Computed values

unsupported 6-cation-layer Hf$_{0.5}$Zr$_{0.5}$O$_2$ (110) slab cleaved from the tetragonal P42/nmc phase, indexing cell: 3.6 × 3.6 × 5.2 Å, cation order: alternating Hf/Zr planes, NH$_3$ coverage: 2 per 26 Å² cell on each face
functional: r2SCAN on r2SCAN+rVV10 geometries
remark: not checked against measurements; it may have no barrier to the lower form; only metastable
surface formation energy (mean of both faces, relative to the crystal and free NH3 at 0 K): 0.94 J m-2
formation energy relative to monoclinic P21/c bulk and gas-phase NH$_3$ at 0 K: 371.1 meV per cation
reaction energy per NH$_3$ taken up by the bare film (negative if exothermic): -0.800 eV

vacuum-separated ZrO$_2$ (111) slab containing 5 cation layers and constructed from the monoclinic structure (space group P21/c), bare surfaces
functional: r2SCAN+rVV10
remark: not checked against measurements
surface formation energy (mean of both faces): 1.56 J m-2
E − E(bulk monoclinic P21/c): 482.4 meV per cation
absolute value of the vacuum-level discontinuity across the film: 0.00 eV

vacuum-separated HfO$_2$ ($\bar{1}$01) slab containing 8 cation layers and constructed from the monoclinic structure (space group P21/c), 4 H$_2$O(ads) per side per cell, cell area 35 Å²
functional: r2SCAN+rVV10
remark: this method missed its lab check
surface formation energy (mean of both faces, relative to the crystal and free H2O at 0 K): -0.60 J m-2
reaction energy per H$_2$O taken up by the bare film (negative if exothermic): -1.325 eV